cubic Ta [No. 229], Zn randomly substituted for Ta, 6.0 per 100 lattice sites by PBEsol → shortest distance from Zn to the nearest Zn 2.71 Å, shortest distance from Zn to the nearest Ta 2.74 Å, shortest distance from Ta to the nearest Ta 2.75 Å
a single Mo adatom on Pt(111) under 3% of biaxial tension by PBEsol (remark: the same calculation in r2SCAN+rVV10 missed its lab check on metal adatoms) → adsorption energy from the free atom (negative if bound) -6.149 eV
gaseous OAc, name: the neutral radical of the acetato ligand by binary-encounter-Bethe (BEB) theory on G0W0 levels//ωB97X-D3(BJ) (remark: not checked against measurements) → electron energy at the peak of the ionization cross section 90 eV
β-PbF$_{2}$ (111) surface, top Pb atom (originally bonded to 7 F) carrying 1 NMe2 (the surface has 1 F fewer), 1.35 nm² cell by r²SCAN+rVV10 → Bader charge of the Pb atom 1.45 e, total Bader charge of the ligands -0.56 e, outward displacement of the Pb atom 0.16 Å, length of the Pb atom's shortest bond to the surface 2.30 Å, number of the Pb atom's remaining bonds to the surface 3